Calculated properties

Formula; Case; Method; Remark; Defect-induced ΔE_B(N 1s) (initial state, averaged over 2 atoms 3.2 Å from the defect center) [eV]; Ga 2p ΔBE due to the defect (initial state, single atom, r = 3.2 Å from the defect centre) [eV]; Al 2p ΔBE due to the defect (initial state, single atom, r = 3.3 Å from the defect centre) [eV]
slab of Al0.25Ga0.75N with Si3N4-covered polar faces; "interstitial H (charge +1; 1.4 Å into the Al0.25Ga0.75N from the interface at the metal face (0001) of Al0.25Ga0.75N; nearest its centre are H at 0.0 Å, N at 1.0 Å and Ga at 2.0 Å) in a stack"; PBEsol on HSE06 geometries; "atoms' shifts narrowly missed their lab check; one small model of the interface"; 0.46; 0.42; 0.41